Computed values

CH3O adlayer on the Si-terminated ZrSi2(021) surface (c < a < b), surface cell area 0.92 nm² by rev-vdW-DF2 (remark: not checked against measurements) -> mean formation energy per adsorbate (1.1 per nm², against CH4(g), H2O(g) and H2(g)) -0.50 eV, mean formation energy per adsorbate (3.3 per nm², against CH4(g), H2O(g) and H2(g)) -0.37 eV
amorphous Ga-Zn mixed oxide with a molar Ga-to-Zn ratio of 1:2, O atom (neighbours Ga at 1.86 Å (which has 3 O), Zn at 1.92 Å (4 O), Zn at 2.01 Å (5 O), Zn at 2.07 Å (4 O); 2.94 Å from the defect) at an O vacancy (charge +1; the missing O was bonded to 1 Ga and 2 Zn; nearest metals Ga at 1.9 Å, Zn at 2.2 Å, Zn at 2.3 Å, Zn at 3.3 Å and Zn at 3.4 Å) by LAK on r2SCAN geometries (remark: a learned potential made the glass; this form is never the stable one in HSE06) -> net s spin on the atom (in its PAW sphere) 0.006 electrons, net p spin on the atom (in its PAW sphere) 0.046 electrons
Σ59 (7-13)[11-2] symmetric tilt grain boundary in CsCl-type RuAl by PBEsol + Landauer transport (remark: the same calculation in r2SCAN missed its lab check on pure metals' clean boundaries; its magnetic state is unsure) -> specific resistance 1.01 fΩ m², mean electron reflection probability 57.4 %, Landauer conductance per area 0.5686 ×10¹⁵ S/m²
gas-phase reaction CH3C(O)OH + cyclo[OSiH2OSiH2] → CH3C(O)OSiH2OSiH2OH, second reactant: a molecular model of a siloxane ring of two Si; surface modeled: silica by ωB97M-V//ωB97X-D3(BJ) (remark: not checked against measurements) -> reaction enthalpy at 298 K -134.3 kJ/mol, Gibbs energy of reaction at 100 °C and 1 bar -81.6 kJ/mol, Gibbs energy of reaction at 200 °C and 1 bar -66.7 kJ/mol, Gibbs energy of reaction at 300 °C and 1 bar -51.9 kJ/mol, Gibbs energy of reaction at 400 °C and 1 bar -37.1 kJ/mol
single gas-phase pair of neutral Bi atoms, lowest-lying state found, central collision (b = 0), energy in the centre-of-mass frame by scalar-relativistic PBE0 (remark: not checked against measurements) -> distance of closest approach (at 300 eV) 1.099 Å, distance of closest approach (at 1000 eV) 0.835 Å, distance of closest approach (at 3000 eV) 0.620 Å
a-In–Ga–Zn–O with cation ratio In:Ga:Zn = 2:1:1, O atom (bonded to 2 In and 2 Zn; 2.63 Å from the defect) at an O vacancy holding one H (charge -1; as H on metal; the missing O was bonded to 3 In and 1 Zn; nearest metals In at 2.0 Å, In at 2.1 Å, Zn at 2.3 Å, In at 2.5 Å and Zn at 3.3 Å) by LAK on r2SCAN geometries (remark: such values missed their lab check; a learned potential made the glass; it may ionize in a larger cell; metals trap two of the electrons, and in HSE06 such forms are almost never as stable as charge +1; includes a lasting rearrangement of the glass) -> quadrupole coupling C_Q of ¹⁷O -1.44 MHz
thermal atomic layer deposition of molybdenum on the Mo(321) surface using CpMo(CO)2NO followed by O2 and then H2, doses: 10 Pa for 2 s then 100 Pa for 10 s then 100 Pa for 10 s, with 5 s purges by a mean-field microkinetic model on RPBE//rev-vdW-DF2 (worse than guessing on published processes) (remark: this model missed its lab check; every site acts as a step edge in the model; the model has no sink for the precursor's carbon, so any that stays limits growth; saturation is unsure, as dense layers rebuild the surface; no growth of Mo, with solid Mo4O11 favoured; that may be false, as this functional puts deposition too far uphill; not yet steady; may be a numerical spike) -> net Mo growth per cycle (300 °C) 0.056 atoms/nm²
reaction in water in which HO2⁻ retains its O–O bond while cleaving the Ta–O bond of a TaO(OH)2-OTaO(OH)2 cluster used to model Ta2O5, +3 explicit H₂O, c(etchant) = 1 mol/L, metal first coordinates the entering group, alternative to the most favorable path found by LC-ωPBE-D3(BJ)/SMD//B3LYP-D4 (remark: this method missed its lab check; rough, as a constrained structure stands in for a saddle; the metal has fewer neighbors than in many solids, so may react far more easily than its film; the metal may hold too few waters; ωB97M-V's barriers on metals are below measured ones; forms with a further bridge, which can be much lower, were left out) -> Gibbs energy barrier at 25 °C (largest rise from the reactants or any minimum reached first) 63.1 kJ/mol
4H-SiC [P63mc], W on C's site, on the 2b site with 4 Si neighbours at a mean 1.88 Å by r2SCAN with HSE06 band edges (remark: spin-orbit coupling matters here, and is left out; less sure for a partly filled d or f shell; an unsure finite-size correction; the host's gap may be too narrow) -> transition level above valence band (+3/+2) 0.75 eV, transition level below conduction band (+3/+2) 2.39 eV
an isolated pair of neutral B and O atoms, lowest electronic state found, spin-unrestricted by scalar-relativistic r2SCAN -> expectation value of S² (0.05 Å apart) 0.77, expectation value of S² (0.07 Å apart) 0.77, expectation value of S² (0.1 Å apart) 0.75, expectation value of S² (0.125 Å apart) 0.75, expectation value of S² (0.15 Å apart) 0.75, expectation value of S² (0.2 Å apart) 0.75
amorphous InGaZnO4, O atom (of a hydroxyl; neighbours Ga at 1.95 Å (which has 4 O), In at 2.31 Å (5 O), In at 2.37 Å (5 O); H at 0.983 Å; 0.98 Å from the defect) at interstitial H (charge +1; as a hydroxyl; nearest metals Ga at 2.4 Å, Ga at 2.6 Å, In at 2.7 Å, In at 2.8 Å and In at 2.8 Å) by LAK with a full core hole on r2SCAN geometries (remark: such values missed their lab check; a learned potential made the glass) -> shift of the onset of the O K-edge absorption (relative to the same atom without the defect) 2.26 eV, shift of the centroid of the O K-edge absorption (relative to the same atom without the defect) 0.93 eV
the aqueous conversion of [Hf(NH2O)(OH)(H2O)5]²⁺ (distorted dodecahedral, singlet, ligand bound by 1 O on N and 1 amine N) to [Hf(NH2OH)(OH)2(H2O)4]²⁺ (pentagonal bipyramidal, singlet, ligand bound by 1 O on N, protonated at amine N), balanced by liquid water; ligand, in any protonation state: hydroxylamine by r2SCAN-D4/SMD//B3LYP-D4 with no outer waters (remark: not checked against measurements) -> standard Gibbs energy change at 25 °C -9.2 kJ/mol
cluster of 3 Sn atoms on adsorbate-free tetragonal W2N(001) isostructural with β-Mo2N, unreacted with the surface by PBEsol (remark: the same calculation in r2SCAN+rVV10 missed its lab check; the program warned about an electronic state; the surface is metastable, as it has a lower form) -> energy of the heaped or upright form less the flat-lying form 6.00 eV
pristine W(110), F atom (bonded to 2 W of the surface; one of 2 alike) of reacted F2 (split into 2 × F (on W)), surface concentration Γ = 0.88 nm⁻² by PBEsol ΔSCF on r2SCAN+rVV10 geometries (remark: its lab check passed, but had no case like this; other products may be lower) -> core-level F 1s binding energy (from the Fermi level, calibrated to one measured line) 684.49 eV
the intermediate in the aqueous cleavage of the Ge-O bond of Ge(OH)3-OGe(OH)3 (a cluster model of GeO2) by water (helped by NH3), 3 further explicit waters, etchant at 1 mol/L, associative path; at this point: adduct by B3LYP-D4/C-PCM -> Ge-O distance (bond to the leaving group) 1.911 Å
reaction Ir(CH2CHCH2)3(g) + AlH3(N(CH3)3)(g) → IrAl(s) + 11/2 C2H4(g) + HCN(g) + 2 H2(g) by CCSD(T) with measured sublimation enthalpies and rev-vdW-DF2's formation energy of the solid -> reaction enthalpy at 298 K 0.48 eV
+2 charge state of a peroxide created by self-trapping of holes in a-In-Zn-O (In-to-Zn ratio of 5 to 1), within a few angstroms of one oxygen site at the valence band top, originally bonded to zinc at 1.90 Å and indium at 2.09 and 2.22 Å, Fermi level at the conduction band bottom, relative to the film without the defect by r2SCAN (remark: a learned potential made the glass; not checked against measurements, and a related check on crystals missed; one site in one model) -> formation energy (charge +2) 1.45 eV
wurtzite GaN [P63mc], P on N's site, neutral, 1e20 defects/cm³ by PBEsol (partly with r2SCAN force constants) + T-matrix and Boltzmann transport (remark: the same calculation in r2SCAN missed its lab check) -> mean phonon-defect scattering rate (1 THz) 0.031 ns⁻¹, mean phonon-defect scattering rate (1.5 THz) 0.18 ns⁻¹, mean phonon-defect scattering rate (2 THz) 0.76 ns⁻¹, mean phonon-defect scattering rate (3 THz) 10 ns⁻¹, mean phonon-defect scattering rate (4 THz) 75 ns⁻¹, mean phonon-defect scattering rate (6 THz) 40 ns⁻¹
supported Co_2 cluster on 1L PtSe2 (1T polytype), most stable structure that is 3D or stands on the surface by r2SCAN+rVV10 -> shortest Co-Co distance within the cluster 2.18 Å, shortest distance to a surface Se atom 2.41 Å, net Bader charge on the cluster 0.41 e, net Hirshfeld spin moment on the cluster 4.2 μB, adhesion energy against the free cluster frozen in this shape (positive if bound) 2.29 eV
niobium arsenide (NbAs) [I41md] by PBEsol + non-self-consistent spin-orbit coupling on rescaled r2SCAN geometries (remark: not checked against measurements) -> bulk ballistic conductance per area at 300 K (along [11-1]) 0.0286 ×10¹⁵ S/m²
SO2 adsorbed on bare NiAl(110), coverage 1.08 per nm², intact by r2SCAN+rVV10 -> net Bader charge on the adsorbate -1.49 e, work function change on adsorption 0.16 eV
chlorine-passivated silicon (001) surface with 2×1 periodicity, reaction P(SiH3)3(g) + Cl* → P(SiH3)2* + SiH3Cl(g) (exchange with a surface group; the two bonds swap partners) at a surface Ge atom next to Si, 2.36 nm² surface cell by ωB97M-V//r2SCAN+rVV10 (remark: not checked against measurements) -> adsorption energy before reaction (negative if bound) -0.39 eV, reaction energy (from the separated reactants to the separated products) -0.42 eV, reaction energy (from the separated reactants to the adsorbed products, before desorption) -0.32 eV
silicon (100)-(2×1) surface with one NH2 group and one hydrogen atom per dimer and the groups lined up on one side of the row, band of the twist of NH2 bonded to Hf and Si (one mode per cell) at the reacting site after the step N-H* + HfCl4 → N-HfCl3* + HCl, cell area 1.2 nm² by rev-vdW-DF2 (remark: the product may have lower forms) -> harmonic wavenumber 960 cm-1
graphene with an adsorbed Pt_6 cluster, unreacted with the surface by r2SCAN+rVV10 (remark: this method missed its lab check; the flat form isn't level) -> energy of the heaped or upright form less the flat-lying form -1.54 eV
gas-phase dissociation Mo(EtCp)2H2 → Mo(EtCp)2H + H by ωB97M-V//ωB97X-D3(BJ) (remark: not checked against measurements) -> bond dissociation energy at 0 K 2.76 eV
anatase TiO2 with 1 Mg for Ti and 1 O vacancy in 16 formula units, lowest arrangement found, stress-free, space group Pm, the ideal anatase cell's axes a ≤ b by r2SCAN+rVV10 (remark: not checked against measurements; includes local shifts around the defects) -> mean polar displacement of Ti along a 0.000 Å, mean polar displacement of Ti along b 0.001 Å, mean polar displacement of Ti along c 0.002 Å
amorphous indium gallium zinc oxide (In:Ga:Zn = 1:3:6 in atomic ratio) with interstitial hydrogen by HISS (remark: a learned potential made the glass; not checked against measurements) -> standard deviation over sites of the lowest single-hop barrier (charge +1, the proton moves to another O) 0.25 eV
initially clean α-MoO3(010) surface after adsorption of 3.1 HF molecules per nm², 1.29 nm² surface cell by r2SCAN+rVV10 (remark: the slab may be too thin) -> number of broken back bonds in the cell 0.0
the gas-phase insertion Pt(CH3)2(cod) + SiH2 → Pt(SiH2CH3)(CH3)(cod), cod: 1,5-cyclooctadiene by PW6B95-D3(BJ)//ωB97X-D3(BJ) (remark: the same calculation in ωB97M-V missed its lab check on transition metals' reaction enthalpies) -> reaction enthalpy at 298 K -322.3 kJ/mol
CH2C(C)O on Ru(10-15) by rev-vdW-DF2 -> net Bader charge on the adsorbate -1.02 e, work function change on adsorption (one adsorbate per 1.35 nm²) 0.04 eV, highest harmonic wavenumber of the adsorbate 3086 cm-1
polar orthorhombic (Pca21) Hf0.5Zr0.5O2 with Mg on 3.12% of the cation sites and compensating vacancies on 1.56% of the O sites, one Zr16Hf15MgO63 quasi-random supercell as a single-domain (001) film, equibiaxial strain of -3%, Voigt axes set with 1 on the long axis and 3 on the polarization vector counted from the fluorite structure by LDA (remark: not checked against measurements) -> elastic constant C44 84 GPa, elastic constant C55 99 GPa, elastic constant C66 143 GPa
amorphous SiO2 surface with 4.1 OH groups per nm², band of the rock of CH2 bonded to C and N (mixed with the rock of CH3 bonded to C; rock of CH3 bonded to N; the higher in wavenumber of 2 such; 2 modes per cell) at the reacting site before the step O-H* + O-Hf(NEtMe)3* → (O)2Hf(NEtMe)2* + HNEtMe (earlier: Hf(NEtMe)4 binds at O-H and loses NEtMe as HNEtMe), cell area 1.5 nm² by PBEsol (remark: such values missed their lab check in r2SCAN+rVV10; one small patch, and a learned potential made the glass) -> harmonic wavenumber (intensity-weighted mean) 1114 cm-1